Calculated properties

## InGaZnO4 in a low-density amorphous state at 5.24 g/cm³, In atom (bonded to 6 O at 2.10 to 2.26 Å), defect-free quenched configuration #3
LAK on r²SCAN geometries results
remark: such values missed their lab check, which had only other elements; a learned potential made the glass; the sign means little, as η is near 1
quadrupole coupling C_Q of ¹¹⁵In: -150 MHz